CH3CH2I coadsorbed with EtCp on Ru(0001) (EtCp preadsorbed at 1.9 nm⁻²), surface cell area 1.59 nm² / rev-vdW-DF2 / q_Bader(ads): 0.00 e / ΔΦ_ads: -0.20 eV / wavenumber of the stiffest harmonic adsorbate mode: 3036 cm⁻¹
cyclo[CCCCCH(O)CH](ads) on Mo(110) / rev-vdW-DF2 / q_Bader(ads): -2.69 e / ΔΦ (after minus before adsorption) at one adsorbate per 1.12 nm²: -0.25 eV / wavenumber of the stiffest harmonic adsorbate mode: 2976 cm⁻¹